r2SCAN on r2SCAN+rVV10 geometries run on bare amorphous InGaZnO4, intact adsorbed B2H6, coverage 0.86 per nm² (remark: one small patch, and a learned potential made the glass; at best metastable, as a reacted form is lower) finished: adsorbate-induced vacuum level shift relative to the adsorbate-free surface = -0.40 eV